First-principles data

* SrCa(O$_2$)$_2$ (space group C2/m, monoclinic): r²SCAN ΔH$_f$ -2.09 eV atom⁻¹
* filled skutterudite ThOs$_4$As$_{12}$: HSE06 + spin-orbit coupling intrinsic conductivity per unit relaxation time (σ/τ) at T = 600 K 0.016 ×10¹⁸ per Ω m s, intrinsic conductivity per unit relaxation time (σ/τ) at T = 900 K 0.24 ×10¹⁸ per Ω m s